DFT results

ωB97X-D3(BJ) run on the product complex of the gas-phase reaction Hf(N(CH3)2)4 + SiH3NHSiH3 → Hf(N(SiH3)2)(N(CH3)2)3 + HN(CH3)2, singlet; second reactant: a molecular model of an imide bridge; surface modeled: silicon nitride finished: hydrogen–nitrogen distance for the bond that the reaction forms = 1.02 Å, H-N Mayer bond order (bond formed by the reaction) = 0.93